ordered MgSe₀.₂S₀.₈ (R-3m) was studied in a calculation of effective masses (r²SCAN on HSE06's structure, without spin-orbit coupling), where its density-of-states mass of the electrons equals 0.75 mₑ, its density-of-states mass of the holes equals 2.56 mₑ, its mean hole mass equals 1.11 mₑ, its electrons' least distance to the next band, among the states near their edge equals 0.74 eV, its electron mass in the lightest direction equals 0.35 mₑ and its electron mass in the heaviest direction equals 0.36 mₑ.

Within r²SCAN, without spin-orbit coupling, at 300 K, BeCN₂ (I-4m2) is found to have a density-of-states mass of the electrons of 1.66 mₑ and a density-of-states mass of the holes of 2.68 mₑ.

Rb2SiS3 (C2/m) was studied in r²SCAN, where its density-of-states mass of the electrons equals 1.15 mₑ, its density-of-states mass of the holes equals 5.46 mₑ, its electrons' least distance to the next band, among the states near their edge equals 0.78 eV, its electron mass in the lightest direction equals 0.69 mₑ, its electron mass in the heaviest direction equals 2.79 mₑ and its distance from the electrons' edge to the other spin's equals 0.00 eV.

Within r²SCAN+rVV10, CdGaSbSe (R3m) is found to have a density-of-states mass of the electrons of 0.06 mₑ, a density-of-states mass of the holes of 0.83 mₑ, an electrons' least distance to the next band, among the states near their edge of 0.64 eV, an electron mass in the lightest direction of 0.07 mₑ, an electron mass in the heaviest direction of 0.07 mₑ and a distance from the electrons' edge to the other spin's of 0.00 eV.

Within r²SCAN, SrCu2GeS4 (P3221) is found to have a density-of-states mass of the electrons of 1.13 mₑ, a density-of-states mass of the holes of 1.41 mₑ, an electrons' least distance to the next band, among the states near their edge of 0.32 eV, an electron mass in the lightest direction of 0.66 mₑ, an electron mass in the heaviest direction of 0.66 mₑ and a distance from the electrons' edge to the other spin's of 0.00 eV.

Zn3BeO4 (I-42m) was studied in r²SCAN+rVV10, where its density-of-states mass of the electrons equals 0.29 mₑ, its density-of-states mass of the holes equals 3.06 mₑ, its electrons' least distance to the next band, among the states near their edge equals 3.89 eV, its electron mass in the lightest direction equals 0.29 mₑ, its electron mass in the heaviest direction equals 0.30 mₑ and its distance from the electrons' edge to the other spin's equals 0.00 eV.

HgAs₂O₆ (P-31m) was studied in r²SCAN+rVV10, where its density-of-states mass of the electrons equals 0.23 mₑ, its density-of-states mass of the holes equals 6.87 mₑ, its electrons' least distance to the next band, among the states near their edge equals 3.88 eV, its electron mass in the lightest direction equals 0.23 mₑ, its electron mass in the heaviest direction equals 0.24 mₑ and its distance from the electrons' edge to the other spin's equals 0.00 eV.

AgInSiS₄ (I-4) was studied in r²SCAN, where its density-of-states mass of the electrons equals 0.29 mₑ, its density-of-states mass of the holes equals 2.52 mₑ, its electrons' least distance to the next band, among the states near their edge equals 1.50 eV, its electron mass in the lightest direction equals 0.27 mₑ, its electron mass in the heaviest direction equals 0.37 mₑ and its distance from the electrons' edge to the other spin's equals 0.00 eV.

Within r²SCAN+rVV10, without spin-orbit coupling, at 300 K, Zn4Te3S (Pmm2) is found to have a density-of-states mass of the electrons of 0.16 mₑ and a density-of-states mass of the holes of 1.17 mₑ.

Within r²SCAN+rVV10, CuMgInTe3 (Cm) is found to have a density-of-states mass of the electrons of 0.13 mₑ, a density-of-states mass of the holes of 1.27 mₑ, an electrons' least distance to the next band, among the states near their edge of 1.60 eV, an electron mass in the lightest direction of 0.13 mₑ, an electron mass in the heaviest direction of 0.16 mₑ and a distance from the electrons' edge to the other spin's of 0.00 eV.

Within r²SCAN, at 300 K, ordered CuIn₀.₅Al₀.₅SeS (P1) is found to have a density-of-states mass of the electrons of 0.16 mₑ and a density-of-states mass of the holes of 1.60 mₑ.

Within r²SCAN+rVV10, SnWO4 (Pnna) is found to have a density-of-states mass of the electrons of 3.45 mₑ, a density-of-states mass of the holes of 4.03 mₑ, an electrons' least distance to the next band, among the states near their edge of 0.00 eV, an electron mass in the lightest direction of 0.81 mₑ, an electron mass in the heaviest direction of 17.62 mₑ and a distance from the electrons' edge to the other spin's of 0.00 eV.